{"formula": "reaction Ru(C6H6)(chd)* → Ru(cyclo[CCHCHCHCHCH])(chd)* + H* on Ru(0001) precovered with 1.3 C6H6 per nm²", "case": "1.59 nm² cell, chd: 1,3-cyclohexadiene", "xc": "harmonic transition-state theory on RPBE//rev-vdW-DF2", "remark": "the barrier may be too high, as the path starts above the reactants' lowest state; the reactant is unbound in this method, so this means little", "log10 of the rate constant of the forward reaction in s⁻¹ at 200 °C": 7.8, "log10 of the rate constant of the forward reaction in s⁻¹ at 300 °C": 8.7, "log10 of the rate constant of the forward reaction in s⁻¹ at 400 °C": 9.3}
{"formula": "MoO2Br2* → MoOBr2* + O* on Mo(110) with 8.0 × 10¹⁴ O atoms/cm² present beforehand", "case": "periodic surface cell of 1.12 square nanometres", "xc": "harmonic transition-state theory on r²SCAN+rVV10//rev-vdW-DF2", "remark": "the same calculation in rev-vdW-DF2 missed its lab check on clean surfaces' barriers; the layer rearranges into a higher form than its reference, and a lower one may exist; it may split as it lands; the barrier may be far too high, as the path may not begin at the reactant's lowest pose; the saddle has no imaginary mode on a rigid slab", "log10 of the rate constant of the forward reaction in s⁻¹ at 200 °C": 7.3, "log10 of the rate constant of the forward reaction in s⁻¹ at 300 °C": 8.3, "log10 of the rate constant of the forward reaction in s⁻¹ at 400 °C": 9.0}